Computed values

We ran optB88-vdW//r2SCAN+rVV10 on the reaction Mo(C6H6)2 → Mo(C6H6)* + C6H6 at a full inhibitor layer of acetic acid (bound by AcOH + OH* → C2H3O2* + H2O; 5.4 per nm²) on a-Al2O3 with an OH site density of 7.2 sites/nm² (surface cell area 1.11 nm²) (remark: not checked against measurements; a structure isn't fully relaxed; from a constrained structure, not a true saddle; one patch of a glass that a learned potential made; the reference layer relaxed to a lower form; the slab has a lower form; the true top may be higher) and found that its transition-state energy (relative to the separated reactants) is 3.03 eV and its shift of the transition-state energy by the inhibitor (inhibited less uninhibited surface, each at its best site) is 2.41 eV. When the reaction O-H* + MoCl5 → O-MoCl4* + HCl at a full inhibitor layer of (3-aminopropyl)triethoxysilane (bound by APTES + H* → SiC7H18NO2* + C2H6O; 1.4 per nm²) on a-SiO2 with an OH site density of 4.1 sites/nm² (surface cell area 1.45 nm²) is calculated with HSE06-D3(BJ)//r2SCAN+rVV10 (remark: not checked against measurements; an unconfirmed saddle; one patch of a glass that a learned potential made; the slab has a lower form), the transition-state energy (relative to the separated reactants) is 0.05 eV, the activation barrier (from the adsorbed state) is 0.86 eV and the shift of the transition-state energy by the inhibitor (inhibited less uninhibited surface, each at its best site) is 0.56 eV. When the reaction Mo(cht)(CO)3 → C10H7MoO3* + H* (by C-H scission, on the surface's metal atoms; Mo(cht)(CO)3 = tricarbonyl(cycloheptatriene)molybdenum) at a full inhibitor layer of butylphosphonic acid (bound by BuPO3H2 → PC4H10O3* + ½ H2; 5.6 per nm²), less one molecule per cell, on bare TiN(100) surface (surface cell area 1.78 nm²) is calculated with r2SCAN+rVV10 (remark: not checked against measurements; from a constrained structure, not a true saddle), the transition-state energy (relative to the separated reactants) is 3.74 eV and the shift of the transition-state energy by the inhibitor (inhibited less uninhibited surface, each at its best site) is 4.46 eV. We ran rev-vdW-DF2//r2SCAN+rVV10 on the reaction Hf(NMe2)4 → C8H23HfN4* + H* (by C-H scission; Hf(NMe2)4 = tetrakis(dimethylamido)hafnium) at a full inhibitor layer of 3-hexyne (bound by hexyne → C6H9* + ½ H2; 2.7 per nm²), less one molecule per cell, on bare Cu(111) (1.48 nm² cell) (remark: not checked against measurements; an unconfirmed saddle; the inhibitors move aside, over an unknown barrier) and found that its transition-state energy (relative to the separated reactants) is 0.31 eV and its activation barrier (from the adsorbed state) is 1.06 eV. When the reaction Si-N + H2O → Si-OH + H-N of one molecule with one Si-N bond in amorphous SiBCN with 8% H (modelled as Si28B24N54C8H10) (at one 1.86 Å bond picked for a low transition state, with the attacked Si bonded to 3 N and 1 C, and the leaving N to 3 Si at angles of 107° and 119° to the bond) is calculated with PBE0-D3(BJ) on r2SCAN+rVV10 geometries (remark: barely checked against measurements; the glass is a bond-switching model; this glass's gap and easiest reactions may be those of defects; probably about 0.2 eV too low, to judge by coupled cluster on molecules), the transition-state energy (relative to the free gas and the empty glass) is -0.59 eV and the activation barrier (from the molecule's lowest state beside the bond) is 0.23 eV. When the reaction HfCp(NMe2)3 → C11H22HfN3* + H* (by C-H scission; HfCp(NMe2)3 = (cyclopentadienyl)tris(dimethylamido)hafnium) at a full inhibitor layer of bis(dimethylamino)dimethylsilane (bound by SiMe2(NMe2)2 → SiC6H17N2* + ½ H2; 1.9 per nm²) on bare Ru(0001) slab (surface cell area 1.57 nm²) is calculated with rev-vdW-DF2//r2SCAN+rVV10 (remark: not checked against measurements; an unconfirmed saddle; the inhibitors move aside, over an unknown barrier), the transition-state energy (relative to the separated reactants) is 0.58 eV, the activation barrier (from the adsorbed state) is 1.24 eV and the shift of the transition-state energy by the inhibitor (inhibited less uninhibited surface, each at its best site) is 2.91 eV. When the reaction [CHO2]* + Mo(CO)6 → [CHO2]Mo(CO)5* + CO at a full inhibitor layer of HCOOH (bound by HCOOH + NH2* → CHO2* + NH3; 4.3 per nm²), less one molecule per cell, on a-Si3N4 with an areal density of 4.3 per nm² for NH2 and 4.3 per nm² for NH (surface cell area 1.16 nm²) is calculated with ωB97M-V//r2SCAN+rVV10 (remark: not checked against measurements; its edge-sharing tetrahedra may be unusually reactive; one patch of a glass that a learned potential made; the slab has a lower form), the transition-state energy (relative to the separated reactants) is 0.56 eV, the activation barrier (from the adsorbed state) is 1.28 eV, the reaction energy (from the separated reactants to the adsorbed products) is -0.12 eV and the reaction energy (from the separated reactants to the separated products) is 0.13 eV. We ran PBE0-D3(BJ) on r2SCAN+rVV10 geometries on the reaction P=O + HF → P(F)-OH of one molecule with one P=O bond in phosphosilicate glass (PSG) with P:Si = 1:8 (Si32P4O74 model) (lowest identified by screening such bonds) (remark: barely checked against measurements; the glass is a bond-switching model; probably about 0.2 eV too low, to judge by coupled cluster on molecules) and found that its transition-state energy (relative to the free gas and the empty glass) is 0.17 eV. When the reaction HfCl4 → HfCl3* + Cl* at a full inhibitor layer of 3-hexyne (bound by hexyne + H* → C6H11*; 2.8 per nm²), less one molecule per cell, on Cu2O(100) with 5.6 bridging OH per nm² (a model of copper's native oxide) (1.43 nm² cell) is calculated with rev-vdW-DF2//r2SCAN+rVV10 (remark: not checked against measurements; from a constrained structure, not a true saddle), the transition-state energy (relative to the separated reactants) is -0.86 eV, the activation barrier (from the adsorbed state) is 0.10 eV and the shift of the transition-state energy by the inhibitor (inhibited less uninhibited surface, each at its best site) is -0.05 eV. We ran r2SCAN+rVV10 on the reaction MoO2Cl2 → MoO2Cl* + Cl* at a full inhibitor layer of aniline (bound by aniline → C6H6N* + ½ H2; 2.0 per nm²), less one molecule per cell, on bare Co(0001) slab (surface cell area 1.47 nm²) (remark: not checked against measurements; from a constrained structure, not a true saddle) and found that its transition-state energy (relative to the separated reactants) is -2.52 eV and its activation barrier (from the adsorbed state) is 0.43 eV. We ran r2SCAN+rVV10 on the reaction O-H* + HfCp2Cl2 → O-Hf(C5H5)2Cl* + HCl (HfCp2Cl2 = dichlorobis(cyclopentadienyl)hafnium) at a full inhibitor layer of butanethiol (bound by BuSH + OH* → C4H9S* + H2O; 3.3 per nm²), less one molecule per cell, on amorphous HfO2 with 6.7 OH per nm² (1.19 nm² cell) (remark: not checked against measurements; from a constrained structure, not a true saddle; one patch of a glass that a learned potential made) and found that its transition-state energy (relative to the separated reactants) is -0.75 eV, its activation barrier (from the adsorbed state) is 0.08 eV and its shift of the transition-state energy by the inhibitor (inhibited less uninhibited surface, each at its best site) is -0.20 eV. When the reaction MoO2Cl2 → MoOCl2* + O* at a full inhibitor layer of pivalic acid (bound by tBuCOOH → C5H9O* + O* + ½ H2; 2.6 per nm²) on bare Mo(110) slab (surface cell area 1.54 nm²) is calculated with rev-vdW-DF2//r2SCAN+rVV10 (remark: not checked against measurements; from a constrained structure, not a true saddle; the inhibitors move aside, over an unknown barrier; the top may be a constrained point on the way into the layer), the transition-state energy (relative to the separated reactants) is 0.04 eV and the shift of the transition-state energy by the inhibitor (inhibited less uninhibited surface, each at its best site) is 4.68 eV. When the reaction Si-O + H2O → Si-OH + H-O of one molecule with one Si-O bond in organosilicate glass (SiCOH) with CH2 as a quarter of its bridges (modelled as Si32C16O48H32) (at one 1.63 Å bond picked as typical, with the attacked Si bonded to 4 O, and the leaving O to 2 Si at an angle of 144° to the bond) is calculated with r2SCAN+rVV10 (remark: barely checked against measurements; the glass is a bond-switching model; probably about 0.2 eV too low, to judge by coupled cluster on molecules), the transition-state energy (relative to the free gas and the empty glass) is 1.45 eV and the activation barrier (from the molecule's lowest state beside the bond) is 1.88 eV. When the reaction C6H6N* + H2O → aniline + OH* at a full inhibitor layer of aniline (bound by aniline → C6H6N* + ½ H2; 2.0 per nm²) on bare W(110) (1.48 nm² cell) is calculated with RPBE//r2SCAN+rVV10 (remark: r2SCAN+rVV10 missed its lab check on layers' densities and losses; a higher saddle may lie on the way; the saddle covers only part of the step; the top comes before the co-reactant splits), the transition-state energy (relative to the separated reactants) is 0.11 eV.